formula  symmetry  case  method  remark  wire-grid polarizer transmittance at 365 nm [%]  real part of the film's complex refractive index at 365 nm  imaginary part of the film's refractive index at 365 nm
hexagonal WC  -  gap: HSE06, wavelength: 365, period: 100, width: 30, height: 150  an index that was given by hand  with an index that was given by hand  58  4.00  2.49
Ta2MoSi6  C222  gap: HSE06, wavelength: 365, period: 100, width: 30, height: 150  an index that was given by hand  with an index that was given by hand  58  4.02  2.46